First-principles data

pair of bare Pt(111) and, as its reference, amorphous HfO₂ with 6.7 OH/nm², initial uptake of MoO2Cl2 after the inhibitor acetylacetone (enol) (100 Pa; a layer with a one-molecule gap in each cell wherever it stays), precursor partial pressure 10 Pa by transition-state theory on r2SCAN+rVV10 (no better than guessing on published processes) (remark: this method missed its lab check on sticking probabilities; first steps on ideal surfaces, not a film's selectivity; one patch of a glass that a learned potential made; this approach missed its lab check on selectivity; uptake on HfO2 is rough; uptake on Pt(111) may be too low) → log10[uptake rate on Pt(111) / uptake rate on HfO₂] at 250 °C 0.0